Computed values

Hf2TaAu (P4/mmm), (110) surface, 9.5 Å film by SG4 => D(E) averaged from about 0.2 eV below to about 0.2 eV above EF 0.732 states/eV per atom
orthorhombic Pt2Ta(001) slab (Pnma, No. 62), 17.0 Å slab by mBEEF => D(E) averaged from about 0.2 eV below to about 0.2 eV above EF 0.487 states/eV per atom
MoTa3, (001) film, ≈11-Å-thick layer, film plane {332} in the underlying cubic frame by rMS-RPBEl => D(E) averaged from about 0.2 eV below to about 0.2 eV above EF 0.890 states/eV per atom
Sc2ZrPd3 (P4/mmm), (110) surface, 9.1 Å film by EV93 => D(E) averaged from about 0.2 eV below to about 0.2 eV above EF 0.869 states/eV per atom
cubic HfMoZnZr(110) slab (F-43m, No. 216), 9.3 Å slab by v2-sregTM => D(E) averaged from about 0.2 eV below to about 0.2 eV above EF 0.913 states/eV per atom
trigonal CGe4Sn3(11-20) slab (P3m1, No. 156), 8.1 Å slab by DFT-r2SCAN => D(E) averaged from about 0.2 eV below to about 0.2 eV above EF 0.347 states/eV per atom
9R copper(0001) slab, 12.4 Å slab by DFT-r2SCAN => D(E) averaged from about 0.2 eV below to about 0.2 eV above EF 0.309 states/eV per atom
Ta2Al (I41/amd), (001) surface, 12.9 Å film by v2-sregTM => D(E) averaged from about 0.2 eV below to about 0.2 eV above EF 0.598 states/eV per atom